formula	space group	system	theory	remark	surface energy σ [J/m^2]
tetragonal TiVAs(100)	P4/nmm, #129	7.1 Å film	vdW-DF2	doubtful: it includes the strain energy of another functional's geometry	1.53